According to r2SCAN+rVV10, C12H11ClO (Cc) has an elastic shear modulus of 7.0 GPa, an elastic modulus of 17.8 GPa, a Poisson's ratio σ of 0.27, a mass per unit volume of 1.48 g/cm3, a bulk modulus B of 12.6 GPa and a Ranganathan–Ostoja-Starzewski anisotropy index of 2.5.

At the r2SCAN+rVV10 level, KCu2IBrCl (No. 11) shows an energy above the hull (EAH) of 8 meV per atom, an energy of cohesion of 3.18 eV per atom, a mass per unit volume of 4.40 g/cm3 and a ΔHf (incl. SOC) of -0.932 eV per atom.

At the r2SCAN meta-GGA level, Sc2Pt9Ga (No. 123) shows an imaginary part of the interband dielectric function at 3 eV of 21 and an imaginary part of the interband dielectric function at 5 eV of 8.7.

At the r2SCAN meta-GGA level, ScZnIn2 (No. 40) shows an EFG tensor eigenvalue Vzz for Sc of 1.54 ×10²¹ V/m², a η of the EFG at Sc of 0.42, a magnitude of the Sc quadrupole coupling constant of 8.20 MHz, a highest-frequency Sc NQR line of 1.72 MHz, an EFG tensor eigenvalue Vzz for Zn of 1.73 ×10²¹ V/m² and a η of the EFG at Zn of 0.89.

At the r2SCAN meta-GGA level, CoPd12Sn3 (P4/mmm) shows a shortest Co–Pd distance of 2.72 Å, a dNN(Pd–Pd) of 2.72 Å and a shortest Pd–Sn distance of 2.81 Å.

At the r2SCAN meta-GGA level, Sc4NiRu (No. 123) shows a B0 of 81 GPa.

At the r2SCAN meta-GGA level, BaZrSiO5 (No. 15) shows a me* of 1.40 m_e.

At the r2SCAN meta-GGA level, LaYMg6 (No. 166) shows a mean atoms-in-molecules (AIM) basin volume for La of 31.6 Å3, a mean atoms-in-molecules (AIM) basin volume for Y of 24.0 Å3 and a mean atoms-in-molecules (AIM) basin volume for Mg of 24.6 Å3.

At the r2SCAN+U level, Zn3Cr4PaO12 (Im-3) shows an imaginary part of the interband dielectric function at 3 eV of 0.97 and an imaginary part of the interband dielectric function at 5 eV of 5.6.

According to r2SCAN meta-GGA, TiNbPt2 (No. 123) has a site-resolved magnetic moment (Ti) of 0.61 Bohr magnetons.

According to r2SCAN meta-GGA, Hf4AgSi4 (No. 12) has a real permittivity ε′ at 633 nm of 3.5 and a dielectric loss factor ε″ at 633 nm wavelength of 19.

At the HSE06 hybrid DFT level, LaAsS (No. 139) shows a theoretical electronic band gap of 0.00 eV.

According to r2SCAN+rVV10, Cs2Hg6S7 (No. 102) has an E_form of -0.54 eV per atom.

At the r2SCAN+rVV10 level, FrZnSbTe3 (No. 63) shows a fraction of incident sunlight absorbed by an opaque specimen of 60 %, a fraction of daylight transmitted by a 10-nm-thick film of 35 %, a hyperbolic window width of 0.00 eV and an average interband ε₂ between 800 and 2500 nm of 7.8.

According to r2SCAN meta-GGA, ScNiRuZn (F-43m) has a wavelength of the dip in reflectivity of 480 nm and a dip reflectance of 47 %.

According to r2SCAN meta-GGA, CaRhAl4 (No. 51) has a Drude plasma frequency of 3.86 eV, an RMS Fermi velocity of 6.34 ×10⁵ m/s, a ρλ of 22.6 ×10⁻¹⁶ Ω m², a lowest Drude plasma frequency of 3.28 eV, a max. plasma freq. of 4.74 eV and a ρλ along the most favorable axis of 15.9 ×10⁻¹⁶ Ω m².